Simulation summary

Within anisotropic Eliashberg theory in r2SCAN, KZr5N6 (P-3m1, #164) is found to have a superconducting temperature by anisotropic Eliashberg theory in r2SCAN of 13.9 K. Ti8N7 (Fm-3m, #225) was studied in anisotropic Eliashberg theory in r2SCAN, where its superconducting temperature by anisotropic Eliashberg theory in r2SCAN equals 20.7 K. Within anisotropic Eliashberg theory in r2SCAN, TlBaCu4Se4 (Cmmm, #65) is found to have a superconducting temperature by anisotropic Eliashberg theory in r2SCAN of 0.0 K. Within anisotropic Eliashberg theory in r2SCAN, Hf3Ti2TaN6 (Cm, #8) is found to have a superconducting temperature by anisotropic Eliashberg theory in r2SCAN of 12.2 K. Within anisotropic Eliashberg theory in r2SCAN, BaAu (Cmcm, #63) is found to have a superconducting temperature by anisotropic Eliashberg theory in r2SCAN of 0.1 K. Sc3Ti5N8 (R-3m, #166) was studied in anisotropic Eliashberg theory in r2SCAN, where its superconducting temperature by anisotropic Eliashberg theory in r2SCAN equals 4.4 K. Hf6CN5 (C2/m, #12) was studied in anisotropic Eliashberg theory in r2SCAN, where its superconducting temperature by anisotropic Eliashberg theory in r2SCAN equals 4.1 K. Hf3Be4C5 (R-3m, #166) was studied in anisotropic Eliashberg theory in r2SCAN, where its superconducting temperature by anisotropic Eliashberg theory in r2SCAN equals 0.0 K. Mo2Tc (P42/mmc) was studied in anisotropic Eliashberg theory in r2SCAN, where its superconducting temperature by anisotropic Eliashberg theory in r2SCAN equals 16.2 K. TlCu4TeSe2 (P4/mmm, #123) was studied in anisotropic Eliashberg theory in r2SCAN, where its superconducting temperature by anisotropic Eliashberg theory in r2SCAN equals 0.0 K. Within anisotropic Eliashberg theory in r2SCAN, Nb2B2C (R-3m, #166) is found to have a superconducting temperature by anisotropic Eliashberg theory in r2SCAN of 12.0 K. Within anisotropic Eliashberg theory in r2SCAN, Zr4N3H (Pm-3m, #221) is found to have a superconducting temperature by anisotropic Eliashberg theory in r2SCAN of 11.9 K. Ti4NbN5 (I4/m, #87) was studied in anisotropic Eliashberg theory in r2SCAN, where its superconducting temperature by anisotropic Eliashberg theory in r2SCAN equals 14.6 K. Within anisotropic Eliashberg theory in r2SCAN, Ag7TlSe (P4/nmm, #129) is found to have a superconducting temperature by anisotropic Eliashberg theory in r2SCAN of 0.1 K. Ti3C2Se (P6_3/mmc, #194) was studied in anisotropic Eliashberg theory in r2SCAN, where its superconducting temperature by anisotropic Eliashberg theory in r2SCAN equals 0.0 K. Zr3NiRuRhIn3 (P-6) was studied in anisotropic Eliashberg theory in r2SCAN, where its superconducting temperature by anisotropic Eliashberg theory in r2SCAN equals 5.4 K.